First-principles data

According to RPBE on r²SCAN geometries, one impact of a neutral 25 eV Ar atom on uncovered MgO(100) substrate (incident along the normal, on a line that passes 0.62 Å from O at the top and 1.48 Å from Mg at the top, slab at 0 K, at the moment of the greatest force on the projectile) (remark: not checked against measurements; one trajectory, not a mean) has a potential energy relative to the slab at rest and the projectile at infinity of 10.05 eV.